First-principles data

| formula | symmetry | functional | result |
|---|---|---|---|
| triclinic V4(P4O13)(PO4)(P2O7) | P-1, #2 | r2SCAN+U | average net Bader charge per V atom 2.14 e; average net Bader charge per P atom 3.90 e; average net Bader charge per O atom -1.49 e |
| Mn2Pd5Ge | Pbam | r²SCAN | average net Bader charge per Mn atom 0.95 e; average net Bader charge per Pd atom -0.45 e; average net Bader charge per Ge atom 0.35 e |
| orthorhombic rubidium cobalt oxide Rb2Co2O3 | Pnma, #62 | r2SCAN+U | average net Bader charge per Rb atom 0.83 e; average net Bader charge per Co atom 1.11 e; average net Bader charge per O atom -1.30 e |
| NaPrTiO4 | P4/nmm | r²SCAN | average net Bader charge per Na atom 0.89 e; average net Bader charge per Pr atom 2.19 e; average net Bader charge per Ti atom 2.27 e; average net Bader charge per O atom -1.34 e |